Calculated properties

According to r2SCAN+rVV10//rev-vdW-DF2, SiH3N(CH3)2 adsorbed on the Mo-precovered (19.4 nm⁻²), Si-terminated (112) surface of tetragonal MoSi2 (surface cell area 1.24 nm²) (remark: the same calculation in rev-vdW-DF2 missed its lab check on clean surfaces; the surface itself rearranges; the layer rearranges into a lower form than its reference; an adsorbed state may be short-lived; it may split as it lands) has a ΔE_ads (negative for stable adsorption) of -4.06 eV.

According to HSE06-D3//r2SCAN+rVV10, acetylacetone (enol) adsorbed on bare InAs(110) (coverage 0.64 per nm², intact) (remark: the same calculation in r2SCAN+rVV10 missed its lab check) has a binding energy to the surface (negative if bound) of -1.10 eV.

According to rev-vdW-DF2, Rh(EtCp)(chd) adsorbed on Rh(211) precovered with 7.9 NH per nm² (1.78 nm² cell, chd: 1,3-cyclohexadiene) (remark: this method missed its lab check on clean surfaces) has a ΔE_ads (negative for stable adsorption) of -1.04 eV.

According to rev-vdW-DF2//r2SCAN+rVV10, CH3 adsorbed on bare monoclinic HfO2(-111) (coverage 0.76 per nm², intact) (remark: not checked against measurements) has a binding energy to the surface (negative if bound) of -0.48 eV.